DFT results

Calculations on trigonal HfAl2Sr3O9 (P-3m1, trigonal) with r2SCAN yield a 3p-projected electron count per Al site in the occupied bands of 0.6, an Al 3p-band center vs. EF (occupied states) of -3.59 eV, a 5d-projected electron count per Hf site in the occupied bands of 1.9, a Hf 5d-band center vs. EF (occupied states) of -2.99 eV, a 2p-projected electron count per O site in the occupied bands of 5.1 and an O 2p-band center vs. EF (occupied states) of -2.01 eV. With r2SCAN, we obtain for monoclinic W2GaLiO8 (P2/c, monoclinic) a 2p-projected electron count per O site in the occupied bands of 4.8 and a mean energy of the filled oxygen 2p states measured from the valence band edge of -2.33 eV. Calculations on triclinic Sc(NO3)2(OH)·3H2O (P-1, triclinic) with r2SCAN+rVV10 yield a 2p-projected electron count per O site in the occupied bands of 4.7 and a mean energy of the filled oxygen 2p states measured from the valence band edge of -3.00 eV. With r2SCAN, we obtain for tetragonal IrHf2N2 (I4/mmm, tetragonal) a 5d-projected electron count per Hf site in the occupied bands of 2.5, a Hf 5d-band center vs. EF (occupied states) of -4.88 eV, a 5d-projected electron count per Ir site in the occupied bands of 7.8, an Ir 5d-band center vs. EF (occupied states) of -3.87 eV, a 2p-projected electron count per N site in the occupied bands of 4.1 and a N 2p-band center vs. EF (occupied states) of -6.00 eV. With r2SCAN+rVV10, we obtain for rhombohedral PaTlCl6 (R-3, rhombohedral) a 6s-projected electron count per Tl site in the occupied bands of 2.0, a mean energy of the filled thallium 6s states measured from the valence band edge of -2.57 eV, a 6p-projected electron count per Tl site in the occupied bands of 0.6, a 6d-projected electron count per Pa site in the occupied bands of 2.5, a 5f-projected electron count per Pa site in the occupied bands of 1.6 and a mean energy of the filled protactinium 5f states measured from the valence band edge of -1.38 eV. With r2SCAN+U, we obtain for rhombohedral MoV2TaO6 (R3, rhombohedral) a 2p-projected electron count per O site in the occupied bands of 5.0 and a mean energy of the filled oxygen 2p states measured from the valence band edge of -5.40 eV. With r2SCAN, we obtain for hexagonal Al3MnCa3Si2 (P-62m, hexagonal) a 3d-projected electron count per Mn site in the occupied bands of 5.6, a Mn 3d-band center vs. EF (occupied states) of -3.06 eV, a 3p-projected electron count per Al site in the occupied bands of 2.6, an Al 3p-band center vs. EF (occupied states) of -2.68 eV, a 3p-projected electron count per Si site in the occupied bands of 3.6 and a Si 3p-band center vs. EF (occupied states) of -2.13 eV. Calculations on triclinic C11H9N3 (P-1, triclinic) with r2SCAN+rVV10 yield a 2p-projected electron count per C site in the occupied bands of 2.7, a mean energy of the filled carbon 2p states measured from the valence band edge of -5.51 eV, a 1s-projected electron count per H site in the occupied bands of 0.7, a mean energy of the filled hydrogen 1s states measured from the valence band edge of -6.13 eV, a 2p-projected electron count per N site in the occupied bands of 3.4 and a mean energy of the filled nitrogen 2p states measured from the valence band edge of -4.05 eV. With r2SCAN, we obtain for monoclinic UNaP3O11 (P21/c, monoclinic) a 2p-projected electron count per O site in the occupied bands of 4.8 and a mean energy of the filled oxygen 2p states measured from the valence band edge of -2.71 eV. Calculations on Ca2(O2)Cl3 (C2/m) with r2SCAN yield a 2p-projected electron count per O site in the occupied bands of 4.2, a mean energy of the filled oxygen 2p states measured from the valence band edge of -3.84 eV, a 3p-projected electron count per Cl site in the occupied bands of 5.8 and a mean energy of the filled chlorine 3p states measured from the valence band edge of -2.05 eV. Calculations on monoclinic ScFeCsF6 (C2, monoclinic) with r2SCAN+U yield a 2p-projected electron count per F site in the occupied bands of 5.7 and a mean energy of the filled fluorine 2p states measured from the valence band edge of -5.01 eV. With r2SCAN, we obtain for hexagonal VAlLa3S7 (P63, hexagonal) a 5d-projected electron count per La site in the occupied bands of 1.7, a 4f-projected electron count per La site in the occupied bands of 0.2, a mean energy of the filled lanthanum 4f states measured from the valence band edge of -2.50 eV, a 3p-projected electron count per Al site in the occupied bands of 1.6, a 3d-projected electron count per V site in the occupied bands of 3.8 and a mean energy of the filled vanadium 3d states measured from the valence band edge of -1.29 eV.